Computed values

Q: What does rev-vdW-DF2 give for SiF3 adsorbed on the (010) surface of NiSi with mixed Ni/Si termination (lattice parameters b < a < c)?
A: The shortest silicon-silicon bond from adsorbate to surface is 2.34 Å and the longest intra-adsorbate F-Si bond length is 1.61 Å.

Task: estimate the rev-vdW-DF2 result for Si3H8 adsorbed on Mo/Si-terminated tetragonal MoSi2(110) (remark: an adsorbate has partly split).
Answer: shortest silicon-silicon bond from adsorbate to surface 2.46 Å, minimum adsorbate–surface Si–Mo distance 2.52 Å, minimum adsorbate–surface H–Mo distance 1.77 Å, longest intra-adsorbate Si-H bond length 1.89 Å and longest Si–Si bond in the adsorbed species 2.72 Å

Task: estimate the rev-vdW-DF2 result for SiBr* on Si-terminated C54-TiSi2(111).
Answer: shortest silicon-silicon bond from adsorbate to surface 2.36 Å, minimum adsorbate–surface Si–Ti distance 2.57 Å and intramolecular Si–Br bond length of the adsorbed species 2.25 Å

Task: estimate the rev-vdW-DF2 result for SiF adsorbate on CoSi2(111), Si-terminated.
Answer: shortest silicon-silicon bond from adsorbate to surface 2.46 Å, minimum adsorbate–surface Si–Co distance 2.48 Å and intramolecular F–Si bond length of the adsorbed species 1.62 Å

Task: estimate the rev-vdW-DF2 result for cyclo-[C(CH2CH3)(SiCl2)CHCHCHCH] on Si-terminated NiSi2(111).
Answer: shortest silicon-silicon bond from adsorbate to surface 2.31 Å, minimum adsorbate–surface C–Si distance 2.01 Å, longest C–C bond in the adsorbed species 1.60 Å, intramolecular C–Si bond length of the adsorbed species 1.91 Å and longest intra-adsorbate Si-Cl bond length 2.10 Å